When an O atom (bonded to 1 In and 2 Ga; 2.77 Å from the defect) at an O vacancy (charge +2; the missing O was bonded to 3 Ga; nearest metals Ga at 1.7 Å, Ga at 2.1 Å, Ga at 2.2 Å, Ga at 2.4 Å and Ga at 3.2 Å) in amorphous In-Ga-O with In:Ga = 1:5 is calculated with LAK on r2SCAN geometries (remark: such values missed their lab check; a learned potential made the glass), the ¹⁷O C_Q is 3.92 MHz. When an O atom (bonded to 1 In and 3 Zn; to 2 In and 1 Zn without the defect; 2.15 Å from the defect) at an O vacancy holding one H (charge -1; as H on metal; the missing O was bonded to 2 In and 1 Zn; nearest metals Zn at 1.4 Å, Ga at 1.5 Å, In at 2.4 Å, Zn at 2.9 Å and Zn at 3.5 Å) in InGaZnO4 quenched into the amorphous state at 3 K ps⁻¹ is calculated with HSE06 on r2SCAN geometries (remark: such values missed their lab check; a learned potential made the glass; metals trap two of the electrons, and in HSE06 such forms are almost never as stable as charge +1), the ¹⁷O C_Q is -5.26 MHz. When gaseous HfBr(NMe2) (name: bromo(dimethylamido)hafnium) is calculated with PBE0-D3(BJ)//ωB97X-D3(BJ) (remark: not checked against measurements), the anion VDE is 0.88 eV. When CH3CH(CH3)O on Ti5Si3(0001) with mixed Si/Ti termination (A = 1.44 nm²) is calculated with rev-vdW-DF2 (remark: not checked against measurements; the program warned about an electronic state), the coverage-dependent average formation energy per adsorbate, θ = 0.7 nm⁻², relative to CH4, H2O and H2 in the gas phase is -0.72 eV, the coverage-dependent average formation energy per adsorbate, θ = 1.4 nm⁻², relative to CH4, H2O and H2 in the gas phase is -0.68 eV, the coverage-dependent average formation energy per adsorbate, θ = 2.8 nm⁻², relative to CH4, H2O and H2 in the gas phase is -0.33 eV, the coverage-dependent average formation energy per adsorbate, θ = 3.5 nm⁻², relative to CH4, H2O and H2 in the gas phase is -0.13 eV, the coverage-dependent average formation energy per adsorbate, θ = 4.2 nm⁻², relative to CH4, H2O and H2 in the gas phase is 0.05 eV and the coverage-dependent average formation energy per adsorbate, θ = 4.9 nm⁻², relative to CH4, H2O and H2 in the gas phase is 0.25 eV. When B on Si's site next to Mg on Si's site in alpha-quartz SiO2 in P3221 (charge -1, C1 symmetry, local vibrational mode: the 3rd highest of 4, in a phonon gap) is calculated with PBEsol at r2SCAN's lattice (remark: its lab check passed, but had no case like this), the ν_harm is 906 cm^-1. When the Kr–Mo pair (neutral atoms, isolated) (head-on impact, CM-frame energies, lowest electronic state obtained) is calculated with scalar-relativistic CCSD(T) (remark: not checked against measurements), the distance of closest approach r_0 at E = 3000 eV is 0.4602 Å. We ran transition-state theory on r2SCAN+rVV10 on the reaction C6H13S* → C6H13* + S* at a full inhibitor layer of hexanethiol (bound by HexSH → C6H13S* + ½ H2; 6.1 per nm²) on bare Cu(111) (1.48 nm² cell) (remark: this method missed its lab check on layers' densities and losses; the products may lie far above their lowest places) and found that its log10 of the reverse rate constant in s⁻¹ at 250 °C is 12.0. When As on O's site in monoclinic HfO2 in P21/c (on the O site with 4 Hf neighbours at a mean 2.20 Å, net spin 0 μB at charge +5 and 1 μB at charge +4, in a metastable form at charge +5) is calculated with HISS (remark: it has rearranged away from the named sites; one charge is never the lowest (negative U); an unsure charge correction; such values missed their lab check), the emission FWHM at 0 K for electron capture in charge state +5 is 0.57 eV.